Calculated properties

compound, system, method, remark, result
HF adsorbate on a clean NiAl(110) substrate, "not dissociated, surface concentration 1.08E14 cm-2", r2SCAN+rVV10, -, net Bader charge on the adsorbate -0.12 e; work function change on adsorption -0.08 eV
gas-phase dissociative electron attachment e⁻ + Ru(cod) → Ru⁻ + cod, "cod: 1,5-cyclooctadiene", B2GP-PLYP-D3(BJ)//ωB97X-D3(BJ), not checked against measurements; an atom's spin-orbit lowering may be too small, thermochemical threshold energy at 0 K 2.56 eV
"indium zinc oxide (amorphous, 1 In per 3 Zn)", "O atom (bonded to 2 In and 2 Zn; 3.77 Å from the defect) at an O vacancy (charge +2; the missing O was bonded to 1 In and 3 Zn; nearest metals Zn at 1.9 Å, In at 2.6 Å, Zn at 2.7 Å, Zn at 2.7 Å and Zn at 3.1 Å)", r2SCAN, such values missed their lab check; a learned potential made the glass, quadrupole coupling C_Q of ¹⁷O 2.25 MHz; field-gradient asymmetry η 0.85
SiO2 on 4H-SiC(0001) and (000-1), Si atom (bonded to 1 O at 1.64 Å and 3 C at 1.88 to 1.90 Å; 4.1 Å from the defect's centre; 0.7 Å into the 4H-SiC from the interface at the Si face (0001) of 4H-SiC) at interstitial H (charge +1; 4.5 Å into the 4H-SiC from the interface at the Si face (0001) of 4H-SiC) in a stack, r2SCAN ΔSCF on HSE06 geometries, atoms' shifts narrowly missed their lab check; one small model of the interface; the frozen core made Si's shifts 12% too large in test molecules, core-level Si 2p binding-energy shift (relative to the mean line inside the 4H-SiC without the defect) 0.90 eV
gas-phase dissociative electron attachment e⁻ + COF2 → FCO⁻ (much stretched) + F, -, CCSD(T)//ωB97X-D3(BJ), not checked against measurements, thermochemical threshold energy at 0 K 2.81 eV
HNMe2 adsorbed on β-Si3N4(0001) with 6.0 NH2 and 6.0 NH per nm², "coverage 0.67 per nm², intact", ωB97M-V//r2SCAN+rVV10, not checked against measurements, adsorption energy (negative if bound) -0.41 eV
amorphous InGaZnO4 quenched at 270 K/ps, "In atom (neighbours O at 2.06, 2.12, 2.15 and 2.16 Å; nearest metal Zn at 2.82 Å; 2.1 Å from the defect) at an O vacancy holding one H (charge 0; as H on metal; the missing O was bonded to 1 In, 1 Ga and 1 Zn; nearest metals Zn at 1.7 Å, In at 2.1 Å, Ga at 2.5 Å, Zn at 3.2 Å and Zn at 3.5 Å)", r2SCAN, a learned potential made the glass; this form is never the stable one in HSE06, net s spin on the atom (in its PAW sphere) 0.034 electrons; net p spin on the atom (in its PAW sphere) 0.043 electrons; net d spin on the atom (in its PAW sphere) 0.023 electrons
bare Co(0001) slab, "surface Co atom (bonded to 9 Co, and to O of the adsorbate; level with the adsorbate-free surface's top heavy atom; one of 3 alike) beside the adsorbed product of the step MoOCl4 → MoOCl3* + Cl*, coverage 1.19 × 10¹⁴ cm⁻²", r2SCAN ΔSCF on r2SCAN+rVV10 geometries, "its lab check passed, but had no case like this; the product may have lower forms; about the mean of a spin-split line", core-level Co 2p3/2 binding-energy shift (relative to the substrate's own line) -0.06 eV; initial-state part of the Co 2p3/2 shift (relative to the substrate's own line) -0.07 eV; final-state (screening) part of the Co 2p3/2 shift (relative to the substrate's own line) 0.01 eV